First-principles data

formula & symmetry & system & functional & remark & result \\
\hline
Ga4As3Sb & Pmm2 & neutral As-site vacancy (VAs) (site 2 of 2), 32-atom supercell & r2SCAN meta-GGA & - & theoretical gap between filled and empty levels 0.000 eV \\
Ba4Sr4Ca5 (101) & I4/m & 5.5 Å thin film & DFT (PBEsol) & - & density of states within about 0.2 eV of the Fermi level 1.539 states/eV per atom \\
Hf2CrIn (110) & P4/mmm & 4.6 Å thin film & DFT (PBEsol) & - & mean distance to the nearest neighbour 2.644 Å; distance between the film's outermost nuclei 2.465 Å \\
Zn2Ge3O8 & C2/m & - & DFT (PBEsol) & - & elastic Debye temperature 426.7 K \\
Cu2CdSnS3Se & Cm & neutral S-site vacancy (VS) (site 1 of 2), 32-atom supercell & HSE06 hybrid DFT & - & theoretical widest gap near the Fermi level 1.220 eV; theoretical gap between filled and empty levels 1.220 eV \\
Ta2MoFe & Fm-3m & - & DFT (PBEsol) & doubtful & mean Fermi velocity 3.214 10⁵ m/s \\
CrRu3 & P63/mmc & - & DFT (PBEsol) & - & bulk modulus 327 GPa \\
HfPd6In & P4/mmm & neutral Pd-on-Hf antisite (PdHf), relative to the pure elements, supercell of 32 atoms & r2SCAN+SOC & - & defect formation energy 4.06 eV \\